We ran CHGNet 0.3.0 (machine-learned potential) on GaB2P3 [Cmc21] (+2.4% biaxial strain in the (100) plane) and found that its total energy per atom referenced to zero strain is 6.790 meV/atom and its mean in-plane stress σ<sub>∥</sub> (positive = tensile) is 2.961 GPa.
When Mo4 S1 Se1 Te6 [#6] ([010] axis strained uniaxially by -1%) is calculated with MACE-MPA-0+D3(BJ) (machine-learned potential), the total energy per atom referenced to zero strain is 0.709 meV/atom and the uniaxial normal stress (compression negative) is -0.995 GPa.
When Ge2 Si1 Sn3 [#44] ((001)-plane biaxial strain: -1%) is calculated with r2SCAN, the total energy per atom referenced to zero strain is 1.749 meV/atom and the mean in-plane stress σ<sub>∥</sub> (positive = tensile) is -0.997 GPa.
When MnFe5 [P-3m1] (-1.5% biaxial strain in the (0001) plane) is calculated with PBEsol (remark: doubtful), the total energy per atom referenced to zero strain is 7.561 meV/atom.